{"formula": "SnTiPbBaO₆", "sg": "Pm", "xc": "GGA-PBEsol", "energy relative to the composition-weighted average of BaPbTi₂O₆ and BaPbSn₂O₆ in their Pmm2 forms [meV atom⁻¹]": 3.339}